LaIrPd2Al4 [R-3m] / r²SCAN / number of 4d electrons per palladium atom in filled states: 9.3 / DOS-weighted average of E − E$_{F}$ over occupied Pd 4d states: -4.06 eV / number of 3p electrons per aluminum atom in filled states: 2.1 / DOS-weighted average of E − E$_{F}$ over occupied Al 3p states: -3.70 eV
barium plutonium oxide (Ba$_{5}$Pu$_{3}$O$_{12}$) [No. 189] / HSE06 / computed band-gap energy: 0.0 eV
monoclinic perovskite BiScO$_{3}$ / r²SCAN / bulk modulus B: 98 GPa
Ni2PtCu [I-4m2] / r²SCAN / formation enthalpy: -0.1 eV atom⁻¹